Simulation summary

GaIn3Te2Se2 (Pm), 2D sheet, 1 monolayer
functional: HSE12
remark: doubtful
electron affinity: 4.1 eV

LaAgOSe (P4/nmm), (100) surface, 10.2 Å film
functional: TASK
electron affinity: 1.5 eV

BiAuCaSe3 (P21/m), (100)-oriented surface, 15.1 Å thin film
functional: SCAN+rVV10
electron affinity: 4.4 eV

Pb3SSe2 (C2/c), (010)-oriented surface, 12.8 Å thin film
functional: r2SCAN
electron affinity: 3.4 eV

ZnInNO (Pca21), (100) surface, 8.8 Å film
functional: HISS
electron affinity: 4.2 eV

HfZrSe3Te (C2/m), sheet, 1 layer
functional: HISS
electron affinity: 5.0 eV

AlGaSSe2 (Cc), (010)-oriented surface, 5.7 Å thin film
functional: PBEsol+D3(BJ)
electron affinity: 4.0 eV

AuSrSbTe3 (P21/m), (010)-oriented surface, 8.8 Å thin film
functional: mTASK
electron affinity: 3.0 eV